Simulation summary

Formula & Symmetry & Theory & V/N [A^3/atom] \\
\hline
VNbO₄ & Cmm2 & HSE06 hybrid DFT & 11 \\